a-HfO$_{2}$ (6.7 OH/nm²), HfCl4 adsorbed on a full inhibitor layer of trichloro(propyl)silane (bound by Si(nPr)Cl3 + H* → SiC3H7Cl2* + HCl; 2.5 per nm²), less one molecule per cell,, 1.19 nm² cell; transition-state theory on rev-vdW-DF2//r²SCAN+rVV10 (remark: not checked against measurements; one patch of a glass that a learned potential made; with estimated vibrations); Arrhenius activation energy of molecular desorption (250 °C): 1.49 eV; log10 of the rate constant of molecular desorption in s⁻¹ (150 °C): 0.6; log10 of the rate constant of molecular desorption in s⁻¹ (250 °C): 4.0; log10 of the rate constant of molecular desorption in s⁻¹ (350 °C): 6.3